When the reaction HF(g) → HF(surface, split or whole) on initially bare rutile TiO2(110), after adsorbing 5.2 HF per nm² (1.15 nm² cell) is calculated with RPBE//r²SCAN+rVV10 (remark: not checked against measurements; a rebuilt layer, which a real surface needn't reach; sensitive to the slab's thickness), the avg. reaction energy, zero to current coverage is -0.84 eV and the average ΔE of reaction over the coverage range from 3.5 per nm² to the present coverage is -0.66 eV.